Simulation summary

We ran a dielectric-dependent hybrid + spin-orbit coupling on the β-Ga2O3/β-(Al0.625Ga0.375)2O3 interface, coherently strained to (010)-oriented β-(Al0.625Ga0.375)2O3 (remark: this method failed a lab check: barrier for holes) and found that its valence band lineup (first layer measured from the second layer) is 0.0649 eV.